Computed values

| Compound | Case | Method | Remark | Result |
|---|---|---|---|---|
| unsupported (011) nanosheet comprising 8 cationic layers of m-Hf0.5Zr0.5O2 (P21/c) | Hf and Zr in alternate planes, with 2 H2O taken up on each face per 38 Å² cell | PBEsol on r2SCAN+rVV10 geometries | not checked against measurements; sensitive to the arrangement of H | magnitude of the difference between its faces' vacuum levels 0.12 eV |
| unsupported (010) nanosheet comprising 6 cationic layers of m-ZrO2 (P21/c) | with 2 H2O taken up on each face per 27 Å² cell | HSE06 on r2SCAN+rVV10 geometries | not checked against measurements; sensitive to the arrangement of H | magnitude of the difference between its faces' vacuum levels 0.56 eV; change in ionisation energy from the bare film (from the bulk band edge, mean of both faces) -2.31 eV |
| freestanding (001)-oriented tetragonal HfO2 (P42/nmc) thin film with a thickness of 8 cation layers | indexed on a 3.6 × 3.6 × 5.2 Å cell, with 2 H2O taken up on each face per 25 Å² cell | r2SCAN on r2SCAN+rVV10 geometries | not checked against measurements; it may have no barrier to the lower form; sensitive to the arrangement of H; only metastable | magnitude of the difference between its faces' vacuum levels 0.00 eV |
| free-standing (001)-cut membrane of rutile-structured TiO2 (P42/mnm) comprising 10 cationic layers | 2×2 cell, with 2 H2O taken up on each face per 84 Å² cell | r2SCAN+rVV10 | not checked against measurements; sensitive to the arrangement of H | magnitude of the difference between its faces' vacuum levels 0.00 eV; change in ionisation energy from the bare film (from the bulk band edge, mean of both faces) 1.10 eV |
| free-standing (101)-cut membrane of rutile-structured GeO2 (P42/mnm) comprising 6 cationic layers | 2×1 cell, with 1 H2O taken up on each face per 46 Å² cell | LDA on r2SCAN+rVV10 geometries | not checked against measurements; sensitive to the arrangement of H | magnitude of the difference between its faces' vacuum levels 0.00 eV |
| unsupported (001) nanosheet of 6 cation layers taken from the θ polymorph of Al2O3 (C2/m) | indexed on a 11.8 × 2.9 × 5.6 Å cell, 2×1 cell, with 2 NH3 taken up on each face per 34 Å² cell | r2SCAN on r2SCAN+rVV10 geometries | not checked against measurements; sensitive to the arrangement of H | magnitude of the difference between its faces' vacuum levels 0.00 eV |
| free-standing (100) nanosheet of β-Ga2O3 (C2/m) containing 6 layers of cations | indexed on a 12.2 × 3.0 × 5.8 Å cell, 2×1 cell, with 1 H2O taken up on each face per 35 Å² cell | LDA on r2SCAN+rVV10 geometries | not checked against measurements; sensitive to the arrangement of H | magnitude of the difference between its faces' vacuum levels 0.01 eV |